{"compound": "MgPt2Sn3", "space_group": "P42/mcm", "system": "(111) surface", "method": "r²SCAN", "surface energy [J/m²]": 0.7}
{"compound": "Fe2Ga", "space_group": "P4/mmm", "system": "(100) surface", "method": "r²SCAN", "surface energy [J/m²]": 1.9}